Computed values

Q: What does LDA give for a neutral vacancy on the Ti sublattice (V_Ti) (site 3 of 3) in titanium tantalum carbide (Ti₅Ta₃C₄) (R3m) (simulation box of 24 atoms) (remark: doubtful: the average over energy may be far from the value at the Fermi level itself, and can even change the other way)?
A: The mean density of states in a window of roughly ±0.4 eV centred on E_F is 0.619 states/eV per atom.

Q: What does HSE06 give for Ti₆Ge₂Pt (P6̄2m)?
A: The mean density of states in a window of roughly ±0.4 eV centred on E_F is 0.649 states/eV per atom.

Q: What does r2SCAN+rVV10 give for Ti at the W position (Ti_W) in ε-Fe2N-type W₂C (sublattice concentration 1/18)?
A: The mean density of states in a window of roughly ±0.4 eV centred on E_F is 0.492 states/eV per atom.

Q: What does r²SCAN give for Fe₂Pd₅Au intermetallic (Pbam)?
A: The mean density of states in a window of roughly ±0.4 eV centred on E_F is 0.715 states/eV per atom, the spin polarisation near the Fermi level is -56.85 % and the largest local magnetic moment (spin contribution) is 3.593 μ_B.

Q: What does HSE06 give for a neutral H interstitial in BaPtBi (P-6m2) (24-atom cell)?
A: The mean density of states in a window of roughly ±0.4 eV centred on E_F is 0.503 states/eV per atom.

Q: What does r²SCAN give for Fe substituting for Co (site 6 of 6) in Ru3IrCo3 (P3m1) (5.56% Fe)?
A: The mean density of states in a window of roughly ±0.4 eV centred on E_F is 0.955 states/eV per atom, the spin polarisation near the Fermi level is -15.46 %, the M_tot per cell is 34.35 μ_B and the largest local magnetic moment (spin contribution) is 3.004 μ_B.

Q: What does WC give for a neutral vacancy on the In sublattice (V_In) in magnesium indium nitride (Mg₄In₂N) (I4₁/amd) (simulation box of 28 atoms)?
A: The mean density of states in a window of roughly ±0.4 eV centred on E_F is 0.242 states/eV per atom.

Task: estimate the LDA result for a neutral vacancy on the Pt sublattice (V_Pt) (next to 1 S and 5 Se) in TaPt₂SSe₅ (Cm) (simulation box of 36 atoms).
Answer: mean density of states in a window of roughly ±0.4 eV centred on E_F 0.325 states/eV per atom

Task: estimate the HSE06 result for Ta substituting for Ti (site 1 of 5) in TiAl (P3m1) (1 in 20).
Answer: mean density of states in a window of roughly ±0.4 eV centred on E_F 0.627 states/eV per atom

Task: estimate the PBEsol result for Ru at the Co position (Ru_Co) in HfTiMoCo intermetallic (F4̄3m) (sublattice concentration 1/8).
Answer: mean density of states in a window of roughly ±0.4 eV centred on E_F 0.935 states/eV per atom

Task: estimate the LDA result for hexagonal ScRuSi.
Answer: mean density of states in a window of roughly ±0.4 eV centred on E_F 0.307 states/eV per atom

Task: estimate the HSE06 result for a neutral vacancy on the Li sublattice (V_Li) (site 2 of 2) in lithium copper arsenide (Li₂CuAs) (P3̄m1) (simulation box of 32 atoms).
Answer: mean density of states in a window of roughly ±0.4 eV centred on E_F 0.079 states/eV per atom

Task: estimate the vdW-DF result for K at the Ba position (K_Ba) in BaPt₂Ga₂ intermetallic (I4/mmm) (sublattice concentration 1/5).
Answer: mean density of states in a window of roughly ±0.4 eV centred on E_F 0.498 states/eV per atom

Q: What does HSE06+D3(BJ) give for Nb2Sn2S7Se (P3m1)?
A: The mean density of states in a window of roughly ±0.4 eV centred on E_F is 0.264 states/eV per atom.

Q: What does LDA give for titanium gallium germanide (Ti₂GaGe₃) (Pm)?
A: The mean density of states in a window of roughly ±0.4 eV centred on E_F is 0.353 states/eV per atom.

Q: What does PBEsol give for Y at the vanadium position (Y_V) in L12 VRh₃ (sublattice concentration 1/8)?
A: The mean density of states in a window of roughly ±0.4 eV centred on E_F is 0.740 states/eV per atom.

Task: estimate the v2-sregTM result for Mn at the Co position (Mn_Co) (next to 5 Co and 8 Fe) in Fe₆Co₄PdNi intermetallic (P4mm) (dopant: Mn, 12.5%).
Answer: mean density of states in a window of roughly ±0.4 eV centred on E_F 0.859 states/eV per atom, spin polarisation near the Fermi level -47.13 %, M_tot per cell 49.01 μ_B and largest local magnetic moment (spin contribution) 2.911 μ_B

Task: estimate the r²SCAN result for N substituting for C in YCoC (P42/mmc) (1 in 8).
Answer: mean density of states in a window of roughly ±0.4 eV centred on E_F 0.453 states/eV per atom, spin polarisation near the Fermi level -22.97 % and largest local magnetic moment (spin contribution) 1.637 μ_B

Q: What does MS-B86bl give for a neutral Ga antisite on the Se site (Ga_Se) (next to 2 Ga and 2 In) in ordered In₁.₅Ga₁.₅Se₄ (R3̄m) (simulation box of 28 atoms)?
A: The mean density of states in a window of roughly ±0.4 eV centred on E_F is 0.195 states/eV per atom.

Task: estimate the r²SCAN result for Ir₂CoAl₃ intermetallic (P4/mmm).
Answer: mean density of states in a window of roughly ±0.4 eV centred on E_F 0.193 states/eV per atom, spin polarisation near the Fermi level 37.00 % and largest local magnetic moment (spin contribution) 0.688 μ_B

Q: What does PBEsol give for Pd substituting for Au (site 2 of 3) in Y2Au4ZnGa3 (C222) (1 in 12)?
A: The mean density of states in a window of roughly ±0.4 eV centred on E_F is 0.486 states/eV per atom.

Q: What does SCAN+rVV10 give for NbV4In (F-43m)?
A: The mean density of states in a window of roughly ±0.4 eV centred on E_F is 1.138 states/eV per atom.

Q: What does LDA give for MoAl (P4/nmm)?
A: The mean density of states in a window of roughly ±0.4 eV centred on E_F is 0.525 states/eV per atom.

Q: What does optPBE-vdW give for Co at the Ni position (Co_Ni) in Ta₃Ni intermetallic (Pm3̄n) (sublattice concentration 1/8)?
A: The mean density of states in a window of roughly ±0.4 eV centred on E_F is 1.009 states/eV per atom.

Q: What does optB88-vdW give for Cl substituting for Se (site 5 of 7) in Hf3ZrSe7Te (P3m1) (1 in 21)?
A: The mean density of states in a window of roughly ±0.4 eV centred on E_F is 0.272 states/eV per atom.

Task: estimate the HSE06 result for lead tantalum oxide (Pb₂Ta₁₅O₃₂) (R3̄).
Answer: mean density of states in a window of roughly ±0.4 eV centred on E_F 0.099 states/eV per atom

Q: What does r2SCAN+SOC give for a neutral vacancy on the Ta sublattice (V_Ta) (site 1 of 3) in a sheet of tantalum tungsten selenide (Ta₃WSe₈) (simulation box of 36 atoms)?
A: The mean density of states in a window of roughly ±0.4 eV centred on E_F is 0.446 states/eV per atom.

Q: What does r²SCAN give for Ni₃Cu intermetallic (C2/m)?
A: The mean density of states in a window of roughly ±0.4 eV centred on E_F is 0.972 states/eV per atom, the spin polarisation near the Fermi level is -68.15 % and the largest local magnetic moment (spin contribution) is 0.667 μ_B.

Task: estimate the v2-sregTM result for Pd at the Ni position (Pd_Ni) (next to 4 Fe, 4 Ni and 4 Pt) in Fe₃CoPtNi₃ intermetallic (P4mm) (sublattice concentration 1/12).
Answer: mean density of states in a window of roughly ±0.4 eV centred on E_F 0.817 states/eV per atom, spin polarisation near the Fermi level -43.69 %, M_tot per cell 47.66 μ_B and largest local magnetic moment (spin contribution) 2.779 μ_B

Q: What does HSE12s give for Zr at the Ba position (Zr_Ba) (site 2 of 2) in barium copper phosphide (Ba₃Cu₄P₄) (P3̄m1) (sublattice concentration 1/9)?
A: The mean density of states in a window of roughly ±0.4 eV centred on E_F is 0.286 states/eV per atom.

Task: estimate the r2SCAN+SOC result for AuCuIn2Sn4 (P3m1).
Answer: mean density of states in a window of roughly ±0.4 eV centred on E_F 0.449 states/eV per atom

Q: What does optB88-vdW give for Ti₈Ta₈C₁₅N (Fmm2)?
A: The mean density of states in a window of roughly ±0.4 eV centred on E_F is 0.292 states/eV per atom.